Simulation summary

the BeCdZnTe₃(112̄0) surface in No. 156 (6.4 Å film) was studied in r²SCAN, where its surface energy γ equals 0.28 J/m2. Within HSE06, Sc₆Sb₂P in No. 189 is found to have a near-Fermi-level density of states (DOS, window half-width ≈ 0.4 eV) of 0.760 states/eV per atom. Mg₃Ir₃ZnGa₂ in No. 189 was studied in r²SCAN, where its near-Fermi-level density of states (DOS, window half-width ≈ 0.4 eV) equals 0.279 states/eV per atom. A two-dimensional crystal of V₂CdCl₆ in No. 12 (1 layer) was studied in r²SCAN (remark: not the ground state), where its electron affinity (EA) equals 3.08 eV. Within PET-OMat-S (machine-learned potential), Ca₃NiIn₃Ge₂ in No. 189 (remark: without LO-TO splitting) is found to have a highest Γ-point phonon frequency of 198 1/cm. Within HSE06, the CaSb(112̄0) surface in No. 160 (7.2 Å film) is found to have an electron affinity (EA) of 3.70 eV. Within optB88-vdW, a neutral Se vacancy defect (site 1 of 3) in Hf₂Ta₂S₅Se₃ in No. 156 (36-atom cell) (remark: doubtful: the cell's symmetry or starting geometry may have kept it from a lower structure) is found to have a near-Fermi-level density of states (DOS, window half-width ≈ 0.4 eV) of 0.490 states/eV per atom. Cd substituting for Zn (next to 12 Ni, 1 Zn and 3 Zr) in ZrNi8Zn3 in P3m1 (1 in 9) was studied in N12, where its near-Fermi-level density of states (DOS, window half-width ≈ 0.4 eV) equals 0.974 states/eV per atom. Within PBEsol, Zn substituting for Cu in AuCuIn in I4mm (1 in 9) is found to have a ΔE_sub of -0.10 eV. Ca2Ni3O8 in C2/m was studied in r²SCAN, where its mean atomic volume equals 11.1 Å³/atom. Within HSE06, Mn incorporated on the Sn sublattice in chalcopyrite zinc tin antimonide (25% Mn) (remark: doubtful: the moment doesn't fit the electron count, so bands are partly filled on this k-mesh) is found to have a calculated highest occupied to lowest unoccupied eigenvalue gap of 0.000 eV, a total spin moment ms of the cell of 4 μB and a maximum local spin moment of 4.291 μB. Within r2SCAN+rVV10, the Sc₄NiCu₂Ga(112̄0) surface in No. 166 (6.8 Å film) is found to have a near-Fermi-level density of states (DOS, window half-width ≈ 0.2 eV) of 0.770 states/eV per atom. Within LDA, MgMnSi in P4/nmm is found to have a total magnetic moment per atom of 0.52 Bohr magnetons per atom. Within PBEsol, NbGa₅Se₉ in No. 1 (far pair) is found to have a calculated highest occupied to lowest unoccupied eigenvalue gap of 0.109 eV. S incorporated on the As sublattice in rhombohedral arsenic telluride (1 in 14) was studied in HSE06+D3(BJ) (remark: doubtful: it includes the strain energy of another functional's geometry), where its ΔE_sub equals 0.83 eV. the BaVSn₂F₈(110) surface in No. 2 (10.4 Å film) was studied in r²SCAN, where its average nearest-neighbour interatomic distance equals 2.115 Å, its slab thickness between the outermost nuclei equals 9.584 Å and its minimum interatomic distance equals 1.911 Å. Within HSE06, the (110) surface of Co2PtPd in P4/mmm (5.6 Å film) (remark: doubtful: the cells may be in different spin or electronic states, so their differences needn't come from the stated change) is found to have a total magnetic moment per atom of 1.38 Bohr magnetons per atom. In incorporated on the Tl sublattice (site 1 of 2) in Tl₆SI₄ in No. 128 (1 in 24) was studied in AM05 (remark: doubtful: it includes the strain energy of another functional's geometry), where its ΔE_sub equals 0.32 eV. Al₈N₄AsP₃ in No. 8 was studied in AM05, where its calculated Eg equals 0.00 eV. the Sc₆Te₂Se(010) surface in No. 12 (7.6 Å film) was studied in vdW-DF-cx, where its near-Fermi-level density of states (DOS, window half-width ≈ 0.2 eV) equals 1.138 states/eV per atom. Within r²SCAN, the RbNa₄I₅(010) surface in No. 12 (6.9 Å film) is found to have an electron affinity (EA) of 1.85 eV. Within rVV10, Hg incorporated on the Al sublattice (site 4 of 4) in GaAl₇As₈ in No. 38 (1 in 21) is found to have a calculated maximum gap around the Fermi energy of 1.281 eV and a calculated highest occupied to lowest unoccupied eigenvalue gap of 0.000 eV. Within r²SCAN, the KGeTe₃(001) surface in No. 2 (6.5 Å film) is found to have a surface energy γ of 0.25 J/m2. Within PBEsol, the uranium dodecaboride(001) surface in No. 225 (7.4 Å film) is found to have a surface energy γ of 4.21 J/m2.